Within optB86b-vdW on r2SCAN geometries, Au solute in RuSi (ruthenium monosilicide) (space group Pm-3m, cubic) (rich limits set by the pure elements or spontaneous vacancies, ignoring other compounds) (remark: the same calculation in r2SCAN missed its lab check; may not be converged with the cell's size; this route is in doubt) is found to have an activation energy for Ru-vacancy-mediated diffusion at equilibrium under Ru-rich conditions, referenced to the most stable site of 5.45 eV, an activation energy for Si-vacancy-mediated diffusion at equilibrium under Ru-rich conditions, referenced to the most stable site of 2.07 eV, an activation energy for Ru-vacancy-mediated diffusion at equilibrium under Si-rich conditions, referenced to the most stable site of 3.92 eV and an activation energy for Si-vacancy-mediated diffusion at equilibrium under Si-rich conditions, referenced to the most stable site of 2.95 eV. Within r2SCAN, Cu solute in Ru2Al3 (space group I4/mmm, tetragonal) (rich limits set by the pure elements or spontaneous vacancies, ignoring other compounds) (remark: this method missed its lab check; this route is in doubt) is found to have an activation energy for Ru-vacancy-mediated diffusion at equilibrium under Ru-rich conditions, referenced to the most stable site of 6.30 eV, an activation energy for Al-vacancy-mediated diffusion at equilibrium under Ru-rich conditions, referenced to the most stable site of 2.91 eV, an activation energy for Ru-vacancy-mediated diffusion at equilibrium under Al-rich conditions, referenced to the most stable site of 3.73 eV and an activation energy for Al-vacancy-mediated diffusion at equilibrium under Al-rich conditions, referenced to the most stable site of 6.73 eV. La solute in RuTi (space group Pm-3m, cubic) (rich limits set by the pure elements or spontaneous vacancies, ignoring other compounds) was studied in optB86b-vdW on r2SCAN geometries (remark: the same calculation in r2SCAN missed its lab check; may not be converged with the cell's size; this route is in doubt), where its activation energy for Ru-vacancy-mediated diffusion at equilibrium under Ru-rich conditions, referenced to the most stable site equals 9.16 eV and its activation energy for Ru-vacancy-mediated diffusion at equilibrium under Ti-rich conditions, referenced to the most stable site equals 4.57 eV.